{"formula": "C32H16CuF12N8Sb2", "sg": "P-1, no. 2", "case": "121Sb Mössbauer parameters", "xc": "r2SCAN+rVV10", "δ(Sb) relative to InSb [mm/s]": 9.89, "eQV_zz(Sb) [mm/s]": 0.43, "main component Vzz of the EFG tensor at Sb [×10²¹ V/m²]": -0.99, "antimony electric field gradient (EFG) asymmetry parameter": 0.88}